{"compound": "Pb5Si3", "space_group": "P-43m", "method": "SOGGA", "near-Fermi-level density of states (DOS, window half-width ≈ 0.2 eV) [states/eV per atom]": 0.166}
{"compound": "MoNb3C2N2", "space_group": "P3m1", "method": "r²SCAN+SOC", "near-Fermi-level density of states (DOS, window half-width ≈ 0.2 eV) [states/eV per atom]": 0.274}
{"compound": "Hf₂NNb", "space_group": "#65", "method": "r²SCAN+SOC", "near-Fermi-level density of states (DOS, window half-width ≈ 0.2 eV) [states/eV per atom]": 0.462, "average Fermi velocity [10⁵ m/s]": 3.869}
{"compound": "SSe₃Y₄", "space_group": "#221", "method": "PBEsol", "remark": "doubtful: the k-mesh, or the interpolation on it, may be too coarse", "near-Fermi-level density of states (DOS, window half-width ≈ 0.2 eV) [states/eV per atom]": 0.448}